At the r2SCAN+rVV10 level, niobium tin carbide MAX phase [P6₃/mmc] (partner: Ru(0001)) shows a DFT (r2SCAN+rVV10) work of adhesion to the ruthenium (0001) surface of 5.60 J/m².
According to r2SCAN+rVV10, Zr₃C₂Sb [P6₃/mmc] has a DFT (r2SCAN+rVV10) work of adhesion to the ruthenium (0001) surface of 4.91 J/m².